DFT results

The (130) surface plane of lithium silver fluoride (LiAg4F5) (I4) was studied in r2SCAN+rVV10, where its surface energy γ equals 0.63 J/m^2.
Within r2SCAN, the (001) surface of Au7CdAl2 (I4/mmm) is found to have a surface energy γ of 0.96 J/m^2.
Within r2SCAN, the intermetallic La5Ag3 (104) surface (P4/mmm) is found to have a surface energy γ of 0.80 J/m^2.
Within r2SCAN, the intermetallic MnNi2 (100) surface (I41/amd) is found to have a surface energy γ of 2.28 J/m^2.
the half-Heusler ZrIrSb (110) surface was studied in r2SCAN, where its surface energy γ equals 1.76 J/m^2.
Within r2SCAN+rVV10, the (110) surface of Ag2ZnSnSe2S2 (C2) is found to have a surface energy γ of 0.49 J/m^2.
Within r2SCAN, the intermetallic Mn3Ga2Al (010) surface (Cmmm) is found to have a surface energy γ of 1.33 J/m^2.
Within r2SCAN, the (110) surface plane of zinc indium tin phosphide (ZnIn2SnP4) (I-4) (remark: may be polar) is found to have a surface energy γ of 0.82 J/m^2.